* Ga<sub>3</sub>B<sub>3</sub>N<sub>5</sub>As (P3m1), ε<sub>biax</sub> = -0.75% in the (0001) plane: r²SCAN+rVV10 lattice strain perpendicular to the (0001) planes 0.132 %
* WSiC<sub>2</sub> (P3m1), ε<sub>biax</sub> = -2.4% in the (0001) plane: PBEsol lattice strain perpendicular to the (0001) planes 1.276 %
* Al<sub>2</sub>NP (R3m), ε<sub>biax</sub> = +2.4% in the (0001) plane: PBEsol lattice strain perpendicular to the (0001) planes -1.158 %
* WMoCSi (P3m1), +2% biaxial strain in the (0001) plane: PBEsol lattice strain perpendicular to the (0001) planes -1.340 %
* ordered W<sub>0.5</sub>Mo<sub>0.5</sub>S<sub>2</sub> (P-6m2), ε<sub>biax</sub> = +2.4% in the (0001) plane: PBE+D3(BJ) lattice strain perpendicular to the (0001) planes -0.772 %
* Mo3CrN4 (P-6m2), +1.6% biaxial strain in the (0001) plane: PBEsol lattice strain perpendicular to the (0001) planes -0.841 %
* MgGeN2 (P3m1), +1% biaxial strain in the (0001) plane: PBE lattice strain perpendicular to the (0001) planes -0.449 %
* ordered TiTa<sub>0.5</sub>Nb<sub>0.5</sub>N<sub>2</sub> (R3m), ε<sub>biax</sub> = -0.8% in the (0001) plane: r2SCAN lattice strain perpendicular to the (0001) planes 0.865 %
* InGaAlSb3 (P3m1), +1.5% biaxial strain in the (0001) plane: PBE lattice strain perpendicular to the (0001) planes -0.756 %
* CoCu<sub>2</sub>Al<sub>2</sub> intermetallic (R3m), ε<sub>biax</sub> = -1% in the (0001) plane: PBE lattice strain perpendicular to the (0001) planes 0.678 %
* indium aluminum oxide InAlO<sub>3</sub> (R3c), ε<sub>biax</sub> = +3% in the (0001) plane: PBE lattice strain perpendicular to the (0001) planes -1.909 %
* L11 NiCu, ε<sub>biax</sub> = -2% in the (0001) plane: PBEsol lattice strain perpendicular to the (0001) planes 1.304 %
* Co<sub>2</sub>Cu<sub>3</sub>Al<sub>2</sub> intermetallic (R3m), ε<sub>biax</sub> = +1% in the (0001) plane: PBEsol lattice strain perpendicular to the (0001) planes -0.581 %
* WS2 (P63/mmc), +3% biaxial strain in the (0001) plane: PBE+D3(BJ) lattice strain perpendicular to the (0001) planes -0.932 %
* ordered In<sub>0.5</sub>Ga<sub>0.5</sub>P<sub>0.5</sub>Sb<sub>0.5</sub> (P3m1), ε<sub>biax</sub> = -0.8% in the (0001) plane: PBE lattice strain perpendicular to the (0001) planes 0.396 %
* ordered Sn<sub>0.25</sub>Si<sub>0.25</sub>Ge<sub>0.5</sub> (R3m), ε<sub>biax</sub> = +1.6% in the (0001) plane: LDA lattice strain perpendicular to the (0001) planes -0.686 %
* ordered AlP<sub>0.5</sub>Sb<sub>0.5</sub> (R3m), ε<sub>biax</sub> = -1.6% in the (0001) plane: PBEsol lattice strain perpendicular to the (0001) planes 0.871 %
* NbWTe4 (#187), +2% isotropic strain within the (0001) plane: rev-vdW-DF2 lattice strain perpendicular to the (0001) planes -1.240 %
* 1T-HfS2 (P-3m1), -3.6% biaxial strain in the (0001) plane: PBE+D3(BJ) lattice strain perpendicular to the (0001) planes 1.190 %
* ordered In<sub>0.4</sub>Al<sub>0.6</sub>N (R3m), ε<sub>biax</sub> = +1% in the (0001) plane: PBEsol lattice strain perpendicular to the (0001) planes -0.481 %
* AlCu intermetallic (R-3m), ε<sub>biax</sub> = -3% in the (0001) plane: PBEsol lattice strain perpendicular to the (0001) planes 1.456 %
* indium chloride In<sub>5</sub>Cl<sub>9</sub> (R-3c), ε<sub>biax</sub> = +2.4% in the (0001) plane: PBEsol lattice strain perpendicular to the (0001) planes -0.891 %
* scandium yttrium indium oxide Sc<sub>2</sub>YInO<sub>6</sub> (R3), ε<sub>biax</sub> = +0.5% in the (0001) plane: r2SCAN lattice strain perpendicular to the (0001) planes -0.492 %
* low quartz (silica), ε<sub>biax</sub> = -1% in the (0001) plane: PBE lattice strain perpendicular to the (0001) planes 0.177 %
* Sr<sub>5</sub>Al<sub>9</sub> intermetallic (R-3m), ε<sub>biax</sub> = -1% in the (0001) plane: PBE lattice strain perpendicular to the (0001) planes 0.460 %
* titanium chromium carbide TiCrC<sub>2</sub> (R-3m), ε<sub>biax</sub> = -0.8% in the (0001) plane: PBEsol lattice strain perpendicular to the (0001) planes 0.494 %
* ordered CdSe<sub>0.5</sub>Te<sub>0.5</sub> (P3m1), ε<sub>biax</sub> = +0.8% in the (0001) plane: PBEsol lattice strain perpendicular to the (0001) planes -0.672 %
* Li3Ni3TeO8 (R-3m), -1.6% biaxial strain in the (0001) plane: PBEsol lattice strain perpendicular to the (0001) planes 0.860 %
* NbMoN2 (P-3m1), +1.5% biaxial strain in the (0001) plane: PBEsol lattice strain perpendicular to the (0001) planes -0.992 %
* ordered Hf<sub>0.6</sub>Zr<sub>0.4</sub>N (R-3m), ε<sub>biax</sub> = -1% in the (0001) plane: PBE lattice strain perpendicular to the (0001) planes 0.869 %
* W4MoN5 (P-6m2), +2% biaxial strain in the (0001) plane: PBEsol lattice strain perpendicular to the (0001) planes -1.312 %
* TlSbPBr (R3m), ε<sub>biax</sub> = +0.8% in the (0001) plane: PBEsol lattice strain perpendicular to the (0001) planes -1.079 %